First-principles data

With HSE06, we obtain for ordered Cs0.25K0.25Rb0.5MgP (I4mm) a mean electron effective mass of 0.21 electron masses.
Calculations on LaPtZn (P63/mmc) with r2SCAN yield a Drude plasma energy (mean over directions) of 4.976 eV, a Drude plasma energy (in the basal plane) of 5.151 eV, a Drude plasma energy (along c) of 4.605 eV, a resistivity times mean free path, ρλ (mean over directions) of 12.29 10⁻¹⁶ Ω m², a resistivity times mean free path, ρλ (in the basal plane) of 11.57 10⁻¹⁶ Ω m² and a resistivity times mean free path, ρλ (along c) of 14.05 10⁻¹⁶ Ω m².
Calculations on Cs3AuBr2 (I4/mmm) (on the lattice of Cs3AuI2) with r2SCAN (remark: without LO-TO splitting) yield a highest zone-center phonon frequency of 65 cm⁻¹.
With PBEsol, we obtain for Sm2ZnIn (P4/mmm) a volume of 26.0 Å³ per atom.